When triclinic Co6OF11 (space group P1, #1) is calculated with HSE06, the sizes of the largest moments within atomic spheres (Co) is 2.87 μB and the sizes of the largest moments within atomic spheres (O) is 0.35 μB.
When IrP2O7 (space group P-1) is calculated with r2SCAN shifted to the HSE06 gap, the calculated onset above band gap is 0.04 eV, the onset of direct absorption at 10 per μm is 1.85 eV, the direct absorption at 589 nm is 22 per μm and the efficiency of an ideal solar cell 0.5 μm thick by direct absorption is 22.5 %.
When monoclinic Ca2InBiAs (space group P2_1/m, #11) is calculated with r2SCAN+rVV10, the volume is 28 Å³/atom.
When orthorhombic TiV2Si6 (space group C222, #21) is calculated with r2SCAN, the nearest neighbours (Si–Si) is 2.47 Å, the nearest neighbours (V–Si) is 2.49 Å and the nearest neighbours (Ti–Si) is 2.54 Å.